formula & symmetry & theory & volume per atom [Å^3/atom] \\
\hline
K₃BaNb₂Mo₂O₁₂ & Fdd2, #43 & r2SCAN meta-GGA & 13 \\